- vanadium(III) fluoride (VF$_3$) (Pm-3m): r2SCAN+D3(BJ) density of states within about 0.4 eV of the Fermi level 0.605 states/eV per atom, spin polarisation near the Fermi level 100 %, largest spin moment on one atom 1.657 μB
- ZnMoF6, Fe substituting for Mo in a sheet, 1 in 4: GGA-PBEsol net spin moment of the cell 10 μB, largest spin moment on one atom 4.044 μB